First-principles data

crystal & functional & shortest P-Ir distance (adsorbate P, surface Ir) [Å] \\
\hline
P atom adsorbed on the Ir(111) surface & rev-vdW-DF2 & 2.30 \\